Calculations on the Y-Zn-Ga compound Y2ZnGa (No. 123) with HSE06 yield a calculated E_gap of 0.0 eV.
With TASK, we obtain for Al3CuP2Se2 (No. 115) (+2% biaxial strain in the (001) plane) a calculated E_gap of 1.5 eV.
With r2SCAN50, we obtain for AuCrS2 (R-3m) (-1% biaxial strain in the (10-10) plane) a calculated E_gap of 4.6 eV.
In the lab, unstrained Cu2MnSnSe4 (kesterite, I-4) shows a band gap of 0.88 eV (direct). With r²SCAN, we obtain for stannite copper manganese tin selenide (No. 121) (-1% biaxial strain in the (001) plane) a calculated E_gap of 0.0 eV.
With HSE06, we obtain for Ca3NSb (No. 194) a calculated E_gap of 1.3 eV.
With PBEsol, we obtain for F2GePb2Te2 (No. 115) (on the lattice of Ba2GeTe2F2) a calculated E_gap of 0.2 eV.
With r²SCAN, we obtain for the Ca-Au-Bi compound CaAuBi (No. 186) (on the lattice of CaAuSb) a calculated E_gap of 0.0 eV.
With PBEsol+D3, we obtain for LiAg3I4 (I-42m) (+3% biaxial strain in the (001) plane, other dimensions held) a calculated E_gap of 2.0 eV.
With HSE06, we obtain for the silver tin antimonide AgSnSb (No. 216) (+2.25% uniaxial strain along [001]) a calculated E_gap of 0.0 eV.
Calculations on Pb2Fe2OS2F2 (I4/mmm) (-1% biaxial strain in the (001) plane) with HISS (remark: doubtful) yield a calculated E_gap of 2.4 eV.
With HSE06, we obtain for the scandium gold fluoride ScAuF4 (No. 123) a calculated E_gap of 2.7 eV.
With HSE06, we obtain for MoSe3Te3Zr2 (No. 156) a calculated E_gap of 0.0 eV.
Calculations on the palladium aluminum fluoride PdAl2F6 (No. 225) (on the lattice of PdTl2F6) with HSE06 yield a calculated E_gap of 1.9 eV.
With HSE12s, we obtain for the platinum lithium boride Pt2LiB (No. 164) a calculated E_gap of 0.0 eV.
With GW (G₀W₀@r2SCAN), we obtain for Ba2NH (P-3m1) a calculated E_gap of 2.3 eV.
Calculations on Mg3ZnSe4 (R-3m) (at 7.5 GPa) with HSE06 yield a calculated E_gap of 1.9 eV.